r²SCAN gives cleavage along a (111) plane doped with Zn at Si sites in cubic Si (silicon) [Fd-3m, no. 227] (1 Zn per 4 primitive in-plane unit cells (planar density 1.95 × 10¹⁴ cm⁻²), electrically neutral cell, fracture plane between layers initially 2.36 Å apart) (remark: on a k-mesh that may miss the band edges) a calculated band gap (at a rigid opening of 2.2 Å) of 0.00 eV.

PBEsol gives the Σ35 (513)[11-2] symmetric tilt grain boundary in rock-salt MgO (remark: from thin grains and few k-points, so it can be tenths of an eV off; the two grains' band edges are offset, which narrows the gap) a calculated band gap of 3.31 eV.

HSE06 on r2SCAN geometries gives rhombohedral Al2O3 (aluminum oxide) [R-3c, no. 167] (corundum structure, uniaxial strain perpendicular to (0001), in-plane lattice parameters fixed) (remark: past the first instability in r2SCAN; on a coarse k-mesh that may miss the band edges) a band gap (at r2SCAN's highest stress) of 4.87 eV.

HSE06 on r2SCAN geometries gives hexagonal GaN (gallium nitride) [P63mc, no. 186] (WZ, hydrostatic tensile loading) (remark: on a coarse k-mesh that may miss the band edges) a band gap (at r2SCAN's highest stress) of 0.49 eV.

r²SCAN gives an ordered alloy with Ti on 1 of 16 Ge sites in Ge [Fd-3m] (neutral Ge15Ti cell of symmetry F-43m, in tension along [111], other stresses relaxed) (remark: on a k-mesh that may miss the band edges) a calculated band gap (from the highest filled to the lowest empty level, so zero if the guest adds carriers, at 12.5% tensile strain) of 0.00 eV, a calculated band gap (from the highest filled to the lowest empty level, so zero if the guest adds carriers, at 15% tensile strain) of 0.00 eV, a calculated band gap (from the highest filled to the lowest empty level, so zero if the guest adds carriers, at 17.5% tensile strain) of 0.00 eV, a calculated band gap (from the highest filled to the lowest empty level, so zero if the guest adds carriers, at 18.6% tensile strain) of 0.00 eV and a calculated band gap (from the highest filled to the lowest empty level, so zero if the guest adds carriers, at 20% tensile strain) of 0.00 eV.

r²SCAN gives an ordered substitutional alloy with Y occupying 1/4 of the Al sites in AlN (aluminum nitride) [P63mc, no. 186] (B4 parent lattice, cell formula Al3YN4, cell symmetry P3m1, total charge 0, complete (0001) planes of Y, [0001] tensile test under uniaxial stress conditions) (remark: on a k-mesh that may miss the band edges) a calculated band gap (from the highest filled to the lowest empty level, so zero if the guest adds carriers, at 0% tensile strain) of 2.83 eV, a calculated band gap (from the highest filled to the lowest empty level, so zero if the guest adds carriers, at 1% tensile strain) of 2.83 eV, a calculated band gap (from the highest filled to the lowest empty level, so zero if the guest adds carriers, at 2.5% tensile strain) of 2.83 eV, a calculated band gap (from the highest filled to the lowest empty level, so zero if the guest adds carriers, at 5% tensile strain) of 2.80 eV, a calculated band gap (from the highest filled to the lowest empty level, so zero if the guest adds carriers, at 7.5% tensile strain) of 2.72 eV and a calculated band gap (from the highest filled to the lowest empty level, so zero if the guest adds carriers, at 10% tensile strain) of 2.60 eV.

r²SCAN gives cleavage on the (211) plane of BaF2 [Fm-3m] (fluorite-type structure, cut between atomic planes 1.26 Å apart, with Ba and F outermost on both sides) (remark: on a k-mesh that may miss the band edges) a calculated band gap (rigidly separated, far apart) of 3.87 eV.

PBEsol predicts that the (-111) twin boundary in monoclinic HfO2 (remark: from thin grains and few k-points, so it can be tenths of an eV off; the two grains' band edges are offset, which narrows the gap) has a calculated band gap of 4.07 eV.

HSE06 on r2SCAN geometries predicts that an ordered substitutional alloy with Mg occupying 1/8 of the Ga sites in GaAs (gallium arsenide) [F-43m, no. 216] (charge-neutral Ga7MgAs8 cell with F-43m symmetry, under [111] uniaxial tensile stress, remaining stresses zero) (remark: on a coarse k-mesh that may miss the band edges) has a band gap (from the highest filled to the lowest empty level, so zero if the guest adds carriers, at r2SCAN's highest stress) of 0.00 eV.

HSE06 on r2SCAN geometries predicts that hexagonal SiC (silicon carbide) [P63mc, no. 186] (4H phase, stretched in the [2-1-13] direction, transverse and shear stresses relaxed) (remark: on a coarse k-mesh that may miss the band edges) has a band gap (at r2SCAN's highest stress) of 1.90 eV.

HSE06 on r2SCAN geometries predicts that monoclinic Ga2O3 (gallium(III) oxide) [C2/m, no. 12] (β-Ga2O3-type structure, b < c < a, β = 104°, equibiaxial tensile strain in the (001) plane, relaxed along the plane normal) (remark: past the first instability in r2SCAN; on a coarse k-mesh that may miss the band edges) has a band gap (at r2SCAN's highest stress) of 2.26 eV.

HSE06 gives the Σ83 (735)[11-2] symmetric tilt grain boundary in diamond-cubic C (remark: from thin grains and few k-points, so it can be tenths of an eV off) a calculated band gap of 5.52 eV, a highest occupied level relative to the bulk valence band maximum of -0.24 eV and a lowest empty level relative to the bulk conduction band minimum of -0.08 eV.